Simulation summary

Calculations on Ba2Hg3Ga in Pmm2 with HSE06 hybrid DFT yield a volume of 31.5 Å³/atom. With rMS-RPBEl, we obtain for Si5CGe4 in I-4m2 a volume of 18.9 Å³/atom. Calculations on AgBiSTe in R3m with HSE06 hybrid DFT yield a computed minimum direct energy gap of 1.792 eV. Calculations on Co2ZnSn in Fm-3m ((110) biaxial strain, ε = +1.6%) with HSE06 hybrid DFT (remark: doubtful) yield a ΔE vs. the undeformed cell of 3.574 meV/atom and a mean in-plane stress σ_∥ (positive = tensile) of 2.120 GPa.